Simulation summary

wolframite-type manganese molybdate, temperature: 300, grain: 20; Boltzmann equation in PET-OMat, on a structure that the potential relaxed and DFT didn't; mode-averaged relative phonon linewidth ⟨Γ/ω⟩ (MLFF + BTE, 300 K): 2.70 %; coherence (tunnelling) conductivity normalised to total κL at 300 K (BTE, MLIP force constants): 9.16 %; 4ph share of the total scattering rate of heat-carrying phonons at 300 K (phonon BTE with an ML potential): 5.3 %; phonon mean free path at 50% cumulative lattice thermal conductivity at 300 K (BTE, machine-learning potential): 10.2 nm